First-principles data

Task: estimate the DFT-LDA result for the (11-20) face of Mn4GaC2As (P-6m2) (5.8 Å film) (remark: doubtful: it includes the strain energy of another functional's geometry).
Answer: specific surface energy 2.32 J/m²

Task: estimate the r2SCAN+SOC result for the (100) surface of CdHg2S3 (Imm2) (8.3 Å film) (remark: doubtful: it includes the strain energy of another functional's geometry).
Answer: specific surface energy 0.30 J/m²